Simulation summary

Formula & Space group & Method & Result \\
\hline
PdAg2Au6 & C2/m & r2SCAN & 4d orbital population per Pd atom (occupied states) 9.5; EF-referenced center of mass of the occupied Pd 4d partial DOS -2.16 eV; 4d orbital population per Ag atom (occupied states) 9.9; EF-referenced center of mass of the occupied Ag 4d partial DOS -4.53 eV; 5d orbital population per Au atom (occupied states) 9.8; EF-referenced center of mass of the occupied Au 5d partial DOS -4.18 eV \\
C8H13NO6 & P21 & r2SCAN+rVV10 & 2p orbital population per C atom (occupied states) 2.7; VBM-referenced center of mass of the occupied C 2p partial DOS -5.03 eV; 1s orbital population per H atom (occupied states) 0.6; VBM-referenced center of mass of the occupied H 1s partial DOS -5.15 eV; 2p orbital population per O atom (occupied states) 4.5; VBM-referenced center of mass of the occupied O 2p partial DOS -3.59 eV \\
YNi2Si & Pnma & r2SCAN & 4d orbital population per Y atom (occupied states) 2.2; EF-referenced center of mass of the occupied Y 4d partial DOS -2.78 eV; 3d orbital population per Ni atom (occupied states) 8.9; EF-referenced center of mass of the occupied Ni 3d partial DOS -2.14 eV; 3p orbital population per Si atom (occupied states) 3.2; EF-referenced center of mass of the occupied Si 3p partial DOS -3.73 eV \\
Y2CuB4O10 & P21/c & r2SCAN+U & 2p orbital population per O atom (occupied states) 4.9; VBM-referenced center of mass of the occupied O 2p partial DOS -3.39 eV \\
CoTi2Se4 & C2/m & r2SCAN & 3d orbital population per Co atom (occupied states) 7.7; EF-referenced center of mass of the occupied Co 3d partial DOS -2.11 eV; 3d orbital population per Ti atom (occupied states) 2.8; EF-referenced center of mass of the occupied Ti 3d partial DOS -2.97 eV; 4p orbital population per Se atom (occupied states) 4.6; EF-referenced center of mass of the occupied Se 4p partial DOS -4.01 eV \\
LiSbO2 & P21/c & r2SCAN+rVV10 & 5s orbital population per Sb atom (occupied states) 1.4; VBM-referenced center of mass of the occupied Sb 5s partial DOS -5.82 eV; 5p orbital population per Sb atom (occupied states) 1.7; VBM-referenced center of mass of the occupied Sb 5p partial DOS -2.87 eV; 2p orbital population per O atom (occupied states) 5.1; VBM-referenced center of mass of the occupied O 2p partial DOS -2.23 eV \\
Ni2VTeSe2 & P21/m & r2SCAN+rVV10 & 5p orbital population per Te atom (occupied states) 4.3; EF-referenced center of mass of the occupied Te 5p partial DOS -3.58 eV; 4p orbital population per Se atom (occupied states) 4.5; EF-referenced center of mass of the occupied Se 4p partial DOS -3.88 eV \\
Tm2ReB6 & Pbam & r2SCAN & 5d orbital population per Tm atom (occupied states) 2.1; EF-referenced center of mass of the occupied Tm 5d partial DOS -3.61 eV; 5d orbital population per Re atom (occupied states) 5.7; EF-referenced center of mass of the occupied Re 5d partial DOS -2.61 eV; 2p orbital population per B atom (occupied states) 2.5; EF-referenced center of mass of the occupied B 2p partial DOS -4.01 eV \\